{"formula": "AlSbO₄ (aluminium antimonate)", "sg": "P-42₁m, no. 113", "xc": "r2SCAN for the defects, against the other code's G0W0 band edges", "n-type doping limit below the G0W0 CBM [eV]": 1.09}